Compound	Space group	Method	Result
Mg6VO8	No. 225	DFT-HSE06	magnitude of the largest V magnetic moment within atomic spheres 0.79 Bohr magnetons
MgAg4	No. 71	DFT-r2SCAN	Im ε_inter at ħω = 0.5 eV 77; Im ε_inter at ħω = 0.75 eV 32; Im ε_inter at ħω = 1 eV 12; Im ε_inter at ħω = 1.25 eV 7.0; Im ε_inter at ħω = 1.5 eV 4.4; Im ε_inter at ħω = 2 eV 2.9
Ca2Pt5Au5	Pmmm	DFT-r2SCAN	average Bader volume per Ca atom 13.9 Å^3; average Bader volume per Pt atom 20.8 Å^3; average Bader volume per Au atom 20.1 Å^3
Y6C3TeS2	No. 12	DFT-r2SCAN	calculated bandgap energy 0.00 eV
Ti8Ga2C3N3	No. 164	DFT-r2SCAN	electric field gradient Vzz at Ga -14.9 ×10²¹ V/m²; EFG asymmetry (Ga) 0.00; Ga quadrupolar coupling magnitude 61.6 MHz; frequency of the uppermost Ga NQR line 30.8 MHz
CaRuAl11	C2/m	DFT-r2SCAN	absorption cross section per unit volume of a small sphere in water from 400 to 700 nm 9.0 μm²/μm³; absorption cross section per unit volume of a small sphere in water from 700 to 1350 nm 2.8 μm²/μm³
C4H10N2O2	No. 62	r2SCAN+SOC	valence-band spin splitting 0.00 meV; VB spin-splitting coefficient α 0.00 eV Å; CB spin splitting 0.00 meV; spin-splitting parameter α of the conduction band 0.00 eV Å
ScIr2Ga2	No. 127	DFT-r2SCAN	mean atoms-in-molecules (AIM) charge on Sc 1.50 e; mean atoms-in-molecules (AIM) charge on Ir -1.29 e; mean atoms-in-molecules (AIM) charge on Ga 0.55 e
Zr3Pt2In3	No. 189	DFT-r2SCAN	In quadrupolar coupling magnitude 159 MHz; frequency of the uppermost In NQR line 26.2 MHz
YFe8Al4	No. 139	DFT-r2SCAN	width of the energy range where the principal components of Re ε differ in sign 0.00 eV; mean interband ε″ (800–2500 nm) 53
K2GeTe3O12	No. 166	DFT-r2SCAN	average volume per atom 13.8 Å³ per atom
La4Mg7Ge6	No. 12	DFT-r2SCAN	shortest Mg–Ge bond length 2.62 Å; shortest La–Ge bond length 3.15 Å
PdIrSbO6	No. 163	DFT-r2SCAN	Pd 4d PDOS per atom integrated over occupied states 8.3; DOS-weighted average of E − EF over occupied Pd 4d states -2.83 eV; Ir 5d PDOS per atom integrated over occupied states 6.5; DOS-weighted average of E − EF over occupied Ir 5d states -4.14 eV; Sb 5s PDOS per atom integrated over occupied states 0.8; DOS-weighted average of E − EF over occupied Sb 5s states -8.89 eV
CaMg2Pd3	No. 123	DFT-r2SCAN	calculated bandgap energy 0.00 eV
Ba2Sr6Mg	No. 187	DFT-r2SCAN	ωp 1.47 eV; √⟨v_F²⟩ 2.84 ×10⁵ m/s; λ × ρ0 77.8 ×10⁻¹⁶ Ω m²; lowest Drude plasma frequency 0.23 eV; maximum plasma energy ħω_p 1.79 eV; product of bulk resistivity and mean free path (ρ0λ) along the optimal axis 52.9 ×10⁻¹⁶ Ω m²
IrAuSb4	No. 14	DFT-r2SCAN	calculated band gap in the presence of spin-orbit coupling 0.00 eV